DFT results

We ran HSE03 on La3Zn2Sn (space group P4/mmm) and found that its calculated energy gap is 0.00 eV.

When La$_2$O (space group P4/mmm) is calculated with DFT (r2SCAN), the calculated energy gap is 0.00 eV.

When TiHf$_2$S$_6$ (space group P$\bar{3}$m1) (biaxially strained by +1% in the (0001) plane) is calculated with TASK, the calculated energy gap is 0.99 eV.

We ran HSE06+D3(BJ) on Pt$_2$TiSe$_5$Te (space group Cm) (at a pressure of 6 GPa) and found that its calculated energy gap is 0.00 eV.

We ran HSE06+D3(BJ) on Nb$_2$SeS$_3$ (space group Cm) and found that its calculated energy gap is 0.00 eV.

When GeSi5 (space group Imm2) is calculated with SOGGA11-X, the calculated energy gap is 2.73 eV.

When B$_5$N$_4$As (space group Imm2) is calculated with hybrid DFT (HSE06) (remark: doubtful), the calculated energy gap is 0.32 eV.

We ran hybrid DFT (HSE06) on Rh$_2$TiY (space group P4/mmm) and found that its calculated energy gap is 0.00 eV.

When SnHgK$_2$Se$_4$ (space group I$\bar{4}$2m) (biaxially strained by +1.5% in the (001) plane) is calculated with PBEsol+D3(BJ), the calculated energy gap is 1.55 eV. Experimentally, unstrained SnHgK2Se4 (tetragonal) has a band gap of 2.01 eV.

We ran DFT (r2SCAN) on RuAu3 (space group Cmmm) and found that its calculated energy gap is 0.00 eV.

When AgCu$_2$Pd$_3$ (space group P$\bar{3}$m1) is calculated with MS-B86bl, the calculated energy gap is 0.00 eV.

We ran SOGGA on RuLi$_3$ (space group P6$_3$/mmc) and found that its calculated energy gap is 0.00 eV.

We ran MS0 on SrMgAu2Ga2 (space group P-3m1) and found that its calculated energy gap is 0.00 eV.

When SnCu$_2$Te$_3$ (space group Imm2) (biaxially strained by +3% in the (010) plane) is calculated with HSE12s (remark: doubtful), the calculated energy gap is 0.29 eV.

When Mg3Zn4O7 (space group R3m) (+1% biaxial strain in the (0001) plane) is calculated with HISS, the calculated energy gap is 3.87 eV.

When GaIn$_2$N$_2$As (space group P3m1) (+3% shear, axes [1$\bar{1}$00] and [11$\bar{2}$0]) is calculated with hybrid DFT (HSE06), the calculated energy gap is 0.00 eV.